Calculated properties

compound	symmetry	theory	remark	result
C14H10O4Sn	P-1	r2SCAN+rVV10	-	mean electron mass 5.40 electron masses
RhCa$_{2}$SrO$_{5}$	Immm	r²SCAN	-	electrons per atom (filled shells, Rh 4d) 6.9; band centre from the valence band top (filled shells, Rh 4d) -3.59 eV; electrons per atom (filled shells, O 2p) 5.2; band centre from the valence band top (filled shells, O 2p) -2.83 eV
HfGe$_{2}$O$_{6}$	C2/c	r2SCAN + SOC	-	r2SCAN gap with the coupling 4.75 eV
Sn$_{4}$AgNi$_{3}$Y$_{2}$	P-4m2	r²SCAN	-	states at Fermi level with spin-orbit coupling 0.42 per eV per atom
Mn$_{3}$CaN$_{3}$	P2$_{1}$/m	r²SCAN	-	volume 12 Å³ per atom
Y5PS5	C2/m	r²SCAN	-	bulk modulus 79 GPa
RbRhF6	R-3	r²SCAN	-	nearest neighbours (Rh–F) 1.87 Å; nearest neighbours (Rb–F) 2.94 Å
Ba2SeF2	I4/mmm	r2SCAN+rVV10	-	nearest neighbours (Ba–F) 2.62 Å; nearest neighbours (Ba–Se) 3.49 Å
GaPtMg$_{2}$O$_{6}$	R3	r²SCAN	-	site moments (Pt) 0.26 μB
Rh$_{2}$RuZrB	P4/mmm	r²SCAN	metallic, and in good metals electrons carry most of the heat	electronic thermal conductivity by Wiedemann Franz at 300 K 20 W/(m K); bulk over shear modulus 2.03; longitudinal sound speed 6.39 km/s; transverse sound speed 3.49 km/s; mean sound speed 3.89 km/s; Debye temperature 482 K; minimum lattice thermal conductivity 1.3 W/(m K)
IrFe$_{2}$O$_{6}$	P4$_{2}$/mnm	r2SCAN+U	-	bulk over shear modulus 2.35; longitudinal sound speed 6.65 km/s; transverse sound speed 3.46 km/s; mean sound speed 3.87 km/s; Debye temperature 527 K; minimum lattice thermal conductivity 1.6 W/(m K)
Rb2LiCaCl5	Cmc21	r2SCAN+rVV10 shifted to the HSE06 gap	-	refractive index at long wavelengths 1.61; electronic permittivity 2.59; refractive index at 589 nm 1.63; birefringence at long wavelengths 0.013; birefringence at 589 nm 0.014; Abbe number 51
Mg4ZnSe5	R3m	r2SCAN+rVV10	-	electron density of states mass 0.21 m_e; effective density of conduction states at 300 K 2.4e+18 per cm³; distance to the next conduction band 0.99 eV; hole mass 1.3 m_e; hole density of states mass 2.6 m_e; effective density of valence states at 300 K 1.1e+20 per cm³
Al$_{4}$PtIrCa$_{2}$	Amm2	r²SCAN	-	interband ε2 (3 eV) 9.5; interband ε2 (5 eV) 5.0
L21 AlTaFe$_{2}$	-	r2SCAN shifted to the HSE06 gap	-	direct absorption at 589 nm 16 per μm; efficiency of an ideal solar cell 0.5 μm thick by direct absorption 26.7 %
Ag$_{5}$Cu$_{2}$	I4/mmm	r²SCAN	-	unscreened plasma energy of free electrons 8.73 eV; least unscreened plasma energy over polarisations 8.34 eV; plasmonic quality −ε1/ε2 at 633 nm 5.1; sunlight absorbed by an opaque piece 13 %; daylight through a 10 nm film 53 %; width of hyperbolic range 0.00 eV